First-principles data

At the B2GP-PLYP-D3(BJ)//ωB97X-D3(BJ) level, the gas-phase dissociative ionization e⁻ + GaCl2(NEt2) → GaCl2 + NEt2⁺ (rearranged) + 2 e⁻ (remark: not checked against measurements) shows a reaction threshold energy from thermochemistry at 0 K of 8.31 eV.